Calculated properties

[r2SCAN with HSE06 band edges] Ga2GeO5 in Cmcm, iron substituting for gallium (FeGa), growth conditions most conducive to defect formation (remark: further charges may be stable): defect formation enthalpy with the Fermi energy at midgap = 0.15 eV
[r2SCAN with HSE06 band edges] Ca7NbSi4O17F in Pc, O on F's site, in the growth that favours it most: defect formation enthalpy with the Fermi energy at midgap = 0.16 eV
[r2SCAN with HSE06 band edges] monoclinic Ba2BiSbO6, cobalt substituting for antimony (CoSb), growth conditions most conducive to defect formation (remark: further charges may be stable): defect formation enthalpy with the Fermi energy at midgap = 0.26 eV
[r2SCAN with HSE06 band edges] HgCdO2 in C2/m, mercury self-interstitial (Hg_i), chemical potentials set by the host's decomposition products (remark: further charges may be stable; The perfect crystal gains by a distortion that a defect or a carrier set off in another calculation, so it is probably unstable at 0 K, and these numbers are for the undistorted form): defect formation enthalpy with the Fermi energy at midgap = 2.24 eV
[r2SCAN with HSE06 band edges] TbTaO4 in C2/c, cobalt substituting for tantalum (CoTa), growth conditions most conducive to defect formation: defect formation enthalpy with the Fermi energy at midgap = 0.79 eV
[r2SCAN with HSE06 band edges] Ag2GaAlO4 in P-3m1, aluminum-on-gallium antisite (AlGa), chemical potentials set by the host's decomposition products: defect formation enthalpy with the Fermi energy at midgap = -0.04 eV
[r2SCAN with HSE06 band edges] BaSr3F8 in Pm-3m, V on Sr's site, in the growth that favours it most: defect formation enthalpy with the Fermi energy at midgap = 0.16 eV
[r2SCAN with HSE06 band edges] α-CaAlF5, silicon substituting for aluminum (SiAl), growth conditions most conducive to defect formation: defect formation enthalpy with the Fermi energy at midgap = -0.39 eV
[r2SCAN with HSE06 band edges] BaLa2O4 in Pnma, barium-on-lanthanum antisite (BaLa), Wyckoff 4c, x = 0.08, y = 0.25, z = 0.39, in the chemical potential limit that most favors the defect: defect formation enthalpy with the Fermi energy at midgap = -0.36 eV
[r2SCAN with HSE06 band edges] RbNbO3 in P4mm, vacancy on the oxygen sublattice (VO), Wyckoff 2c, x = 0.5, y = 0, z = 0.6, in the chemical potential limit that most favors the defect (remark: further charges may be stable): defect formation enthalpy with the Fermi energy at midgap = -1.50 eV
[r2SCAN with HSE06 band edges] CdZn4O5 in I-4m2, lithium substituting for cadmium (LiCd), growth conditions most conducive to defect formation: defect formation enthalpy with the Fermi energy at midgap = 0.89 eV
[r2SCAN with HSE06 band edges] MgZn4O5 in P3m1, chlorine substituting for oxygen (ClO), Wyckoff 1b, x = 1/3, y = 2/3, z = 0.82, at the chemical potential limit most favourable to the defect (remark: further charges may be stable): defect formation enthalpy with the Fermi energy at midgap = -0.39 eV
[r2SCAN with HSE06 band edges] PX-phase PbTiO3, niobium substituting for titanium (NbTi), growth conditions most conducive to defect formation (remark: further charges may be stable): defect formation enthalpy with the Fermi energy at midgap = -0.36 eV
[r2SCAN with HSE06 band edges] Ba2Sc2(B2O5)(BO3)2 in C2/c, lanthanum substituting for barium (LaBa), growth conditions most conducive to defect formation (remark: further charges may be stable): defect formation enthalpy with the Fermi energy at midgap = -0.26 eV
[r2SCAN with HSE06 band edges] Ba4AgAuO6 in Cmcm, interstitial Au, in the growth that favours it most (remark: further charges may be stable): defect formation enthalpy with the Fermi energy at midgap = 2.88 eV
[r2SCAN with HSE06 band edges] Li3NbO4 in P2/c, Ti on Nb's site, in the growth that favours it most (remark: further charges may be stable): defect formation enthalpy with the Fermi energy at midgap = -0.05 eV